{"formula": "surface reaction Ni(CH2CHCH2)2_ads → Ni(CH2CHCH2)_ads + CH2CHCH2_ads at the Ni/Si-terminated (111) surface of NiSi", "xc": "harmonic transition-state theory on RPBE//rev-vdW-DF2", "log10 of the rate constant of the forward reaction in s⁻¹ at 200 °C": 4.3, "log10 of the rate constant of the forward reaction in s⁻¹ at 300 °C": 5.7, "log10 of the rate constant of the forward reaction in s⁻¹ at 400 °C": 6.7, "common logarithm of the rate constant of the back reaction in s⁻¹ per site, at 300 °C and unit coverages": -7.0, "log10 of the fraction of gas-phase collisions with the surface that lead to reaction at 300 °C": 0.0}
{"formula": "dissociation of adsorbed Al(CH3)2BrCl into adsorbed Al(CH3)2Cl and Br on the Al/Sc-terminated Al3Sc(111) surface", "xc": "optB88-vdW//rev-vdW-DF2", "remark": "this method puts whole depositions too far uphill", "reaction energy at infinite separation of the adsorbed species [eV]": -0.36}
{"formula": "gas-phase reaction P(OtBu)3 + NH3 → P(NH2)(OtBu)2 + tBuOH", "xc": "transition-state theory on ωB97M(2)//PBE0-D3(BJ)", "remark": "not checked against measurements; the barrier from the reactants' complex may be much higher", "log10(k′/s⁻¹), with k′ the pseudo-first-order rate constant at 100 Pa co-reactant and 200 °C": -15.5, "log10(k′/s⁻¹), with k′ the pseudo-first-order rate constant at 100 Pa co-reactant and 300 °C": -12.5, "log10(k′/s⁻¹), with k′ the pseudo-first-order rate constant at 100 Pa co-reactant and 400 °C": -10.3}
{"formula": "alpha-quartz GeO2", "sg": "P3121", "case": "interstitial Li, in the lowest form on its migration path", "xc": "PBEsol", "remark": "not checked against measurements", "relaxation volume in charge state +1 with the Fermi level at the valence band maximum [Å3]": 7.7, "charge-state +1 relaxation volume, Fermi level pinned to the conduction band edge [Å3]": 12.7}
{"formula": "monoclinic HfO2(010) between TiN(001) electrodes", "case": "O vacancy (2.0 Å into the monoclinic HfO2(010) from the electrode's outer plane; nearest its centre are Hf at 1.7 Å, Hf at 1.8 Å and O at 2.0 Å) in a stack", "xc": "PBEsol on r2SCAN geometries", "remark": "atoms' shifts narrowly missed their lab check; one small model of the interface; the stack has a lower, rebuilt form", "defect-induced Hf 4f core-level binding-energy shift without final-state effects, for an individual atom 1.7 Å from the defect centre [eV]": 0.23, "defect-induced Hf 4f core-level binding-energy shift without final-state effects, for an individual atom 1.8 Å from the defect centre [eV]": 0.06, "defect-induced O 1s core-level binding-energy shift without final-state effects, for an individual atom 2.0 Å from the defect centre [eV]": 0.99, "defect-induced Ti 2p core-level binding-energy shift without final-state effects, for an individual atom 2.1 Å from the defect centre [eV]": -0.43, "defect-induced O 1s core-level binding-energy shift without final-state effects, for an individual atom 2.5 Å from the defect centre [eV]": -0.11, "defect-induced O 1s core-level binding-energy shift without final-state effects, for an individual atom 2.6 Å from the defect centre [eV]": 0.18}
{"formula": "dissociative ionization of gaseous CH2Br2 into CHBr2 + H⁺ + 2 e⁻ by electron impact", "xc": "CCSD(T)//ωB97X-D3(BJ)", "minimum energy thermochemically required for the reaction at 0 K [eV]": 17.72}
{"formula": "reaction Cu(P(CH3)3)(acac)* → Cu(P(CH3)3)* + acac* on Al-terminated θ-CuAl2(001)", "case": "acac: acetylacetonate", "xc": "r2SCAN+rVV10//rev-vdW-DF2", "remark": "this method puts whole depositions too far uphill; a bond is so stretched that an adsorbate may be little more than its pieces; the surface itself rearranges", "reaction energy at infinite separation of the adsorbed species [eV]": -0.76}
{"formula": "amorphous InGaZnO4", "case": "O atom (bonded to 4 In; 3.55 Å from the defect) at an O vacancy (charge 0; the missing O was bonded to 2 In and 2 Zn; nearest metals In at 1.7 Å, Zn at 1.8 Å, In at 2.4 Å, Ga at 3.0 Å and Zn at 3.5 Å)", "xc": "HSE06 on r2SCAN geometries", "remark": "such values missed their lab check; a learned potential made the glass; includes a lasting rearrangement of the glass", "¹⁷O quadrupole coupling C_Q (eQV_zz/h) [MHz]": -2.54}